Simulation summary

[LDA] GeO, sheet: frequency of the lowest Γ-point optical mode (negative values denote imaginary frequencies) = 128.3 cm-1
[GGA-PBE] chalcopyrite CuGaSe2 (space group I-42d, tetragonal), +3% (001) biaxial strain: frequency of the lowest Γ-point optical mode (negative values denote imaginary frequencies) = 60.70 cm-1
[PET-OMat-S (machine-learned potential)] V2CN (space group P4/mmm), -0.8% biaxial strain in the (110) plane: frequency of the lowest Γ-point optical mode (negative values denote imaginary frequencies) = 107.9 cm-1
[LDA] antifluorite Na2S (space group Fm-3m): frequency of the lowest Γ-point optical mode (negative values denote imaginary frequencies) = 197.5 cm-1
[CHGNet 0.3.0 (machine-learned potential)] tetragonal Ti2MnFe (space group P4/mmm, tetragonal), +2.25% (001) biaxial strain: frequency of the lowest Γ-point optical mode (negative values denote imaginary frequencies) = 123.4 cm-1
[PBE+D3(BJ)] AlBNP (space group P-6m2), +1.5% biaxial strain in the (0001) plane: frequency of the lowest Γ-point optical mode (negative values denote imaginary frequencies) = 51.51 cm-1
[GGA-PBE] orthorhombic MgAl2O4 (space group Imma, orthorhombic), +2.4% equibiaxial strain in (010), other strain components zero: frequency of the lowest Γ-point optical mode (negative values denote imaginary frequencies) = 209.7 cm-1
[r²SCAN] rock-salt SnSb (space group Fm-3m), +0.5% uniaxial strain along [001]: frequency of the lowest Γ-point optical mode (negative values denote imaginary frequencies) = 58.06 cm-1
[GGA-PBEsol] hexagonal MnSe (space group P63/mmc, hexagonal), uniaxial strain ε = -0.5% along [0001]: frequency of the lowest Γ-point optical mode (negative values denote imaginary frequencies) = 95.91 cm-1
[PBE+D3(BJ)] trigonal Mo2SSe2Te (space group P3m1, trigonal), external pressure of 4 GPa: frequency of the lowest Γ-point optical mode (negative values denote imaginary frequencies) = 42.76 cm-1
[r2SCAN+SOC] In2TeSe, sheet: frequency of the lowest Γ-point optical mode (negative values denote imaginary frequencies) = 35.44 cm-1
[SevenNet-l3i5 (machine-learned potential)] AlBAs2 (space group R3m): frequency of the lowest Γ-point optical mode (negative values denote imaginary frequencies) = 91.31 cm-1
[MACE-MPA-0 (machine-learned potential)] monoclinic MgZn4O5 (space group Cm, monoclinic): frequency of the lowest Γ-point optical mode (negative values denote imaginary frequencies) = 102.0 cm-1
[LDA] orthorhombic CaPbZr2O6 (space group Pmm2, orthorhombic): frequency of the lowest Γ-point optical mode (negative values denote imaginary frequencies) = 32.74 cm-1, average electronic part of the relative permittivity = 5.193, directionally averaged long-wavelength refractive index = 2.279
[GGA-PBEsol] cotunnite-type BaCl2, -0.75% (100) biaxial strain: frequency of the lowest Γ-point optical mode (negative values denote imaginary frequencies) = 35.00 cm-1, average electronic part of the relative permittivity = 3.396, directionally averaged long-wavelength refractive index = 1.843 [experiment: unstrained BaCl2 (α, Pnma): refractive index 1.736]
[MEAM (force field)] dhcp Pd (space group P63/mmc, hexagonal), +3% equibiaxial strain in (0001), other strain components zero: frequency of the lowest Γ-point optical mode (negative values denote imaginary frequencies) = 58.35 cm-1